Calculated properties

[BLYP] CuIr₂Ta in #139, Pd at the Ir position, 1 of 16 replaced (remark: doubtful: it includes the strain energy of another functional's geometry): substitution energy E_sub = 0.1 eV
[PET-OMat-S (machine-learned potential)] Rh2NiAl4 in R-3m, (11-20) surface, 10.3 Å film: surface formation energy = 1.6 J/m^2
[PBEsol] Pd3Au3Cu2 in Immm, (100) surface, 9.8 Å film: surface formation energy = 1.7 J/m^2
[PBEsol] scheelite-type strontium molybdate, H at the O position, dopant: H, 6.25%: M_tot per cell = 1 μ_B
[PBEsol] RhPt2B in Pmmn, neutral Pt-on-Rh antisite, 32-atom cell: density of states within about 0.4 eV of the Fermi energy = 0.669 states/eV per atom
[r2SCAN] Pt5Cu6Zn in Immm, (001) surface, 11.4 Å film: average nearest-neighbour interatomic distance = 2.591 Å, geometric slab thickness excluding atomic radii = 9.528 Å, closest atom–atom distance = 2.551 Å
[HSE06] AsIn₂P in #8, neutral In monovacancy (site 2 of 8), calculated in a cell of 32 atoms: theoretical widest band gap in the vicinity of the Fermi level = 0.698 eV, theoretical HOMO-LUMO gap = 0.000 eV
[r2SCAN] CsH₅K₄ in #12: formation energy from the elements = -0.3 eV atom⁻¹
[r2SCAN] HfP₂S₆ in #43, Sn at the P position, 1 of 8 replaced: lattice parameter a = 8.107 Å, b-axis length = 11.73 Å, c = 21.87 Å, average distance from the dopant site to its 4 nearest neighbors = 2.430 Å, relative change in mean atomic volume = 3.990 %
[HISS] LaHfRh2 in P4/mmm, neutral La-on-Hf antisite, 32-atom cell: density of states within about 0.4 eV of the Fermi energy = 0.604 states/eV per atom
[r2SCAN] CrGeMn₂N(100) in #140, film thickness 5.2 Å: density of states within about 0.2 eV of the Fermi energy = 0.589 states/eV per atom, spin polarisation near the Fermi level = 10.39 %, max. atomic spin moment ms = 3.167 μ_B
[LDA] Ni5Al in P-62m, (10-10) surface, 14.9 Å film: vacuum work function = 4.4 eV
[EAM (force field)] Al₅Fe₄Ni in #123: atomic volume = 13 A^3/atom
[LDA] FeGe₃Mn₄ in #162, neutral native Mn interstitial, 32-atom host supercell, chemical potentials taken from the elemental phases (remark: doubtful: it includes the strain energy of another functional's geometry): E_f = 0.7 eV
[PBEsol] CoF₅Mg in #15, neutral Co monovacancy, calculated in a cell of 28 atoms (remark: not the ground state): M_tot per cell = 15 μ_B, max. atomic spin moment ms = 3.241 μ_B
[PBEsol] Cd₆STe₅ in #156, neutral F interstitial, 36-atom host supercell, chemical potentials taken from the elemental phases: E_f = -1.9 eV
[PBEsol] copper aluminate in #141, Se at the Cu position, 1 of 4 replaced: substitution energy E_sub = 1.8 eV
[r2SCAN] Ge₂N₄Si in #11, Ga at the Ge position (site 2 of 2), 1 of 8 replaced: lattice parameter a = 7.929 Å, b-axis length = 3.018 Å, c = 7.916 Å, average distance from the dopant site to its 4 nearest neighbors = 1.887 Å, relative change in mean atomic volume = 0.957 %
[PBEsol] CoHfInIr in #216: total magnetic moment per atom = 0.3 μB/atom
[HSE06] SeTeY₂ in #194, I at the Se position, 1 of 8 replaced: density of states within about 0.4 eV of the Fermi energy = 0.333 states/eV per atom
[r2SCAN] AgSc₂Zr₂ in #139, neutral Zr monovacancy, calculated in a cell of 25 atoms: density of states within about 0.4 eV of the Fermi energy = 1.150 states/eV per atom
[PBEsol] GeMnTa in #189: atomic volume = 14 A^3/atom
[LDA] InSe, (001) film, about 9 Å thick: density of states within about 0.2 eV of the Fermi energy = 0.384 states/eV per atom
[HSE06] RuV₃(001) in #63, film thickness 4.2 Å: density of states within about 0.2 eV of the Fermi energy = 0.829 states/eV per atom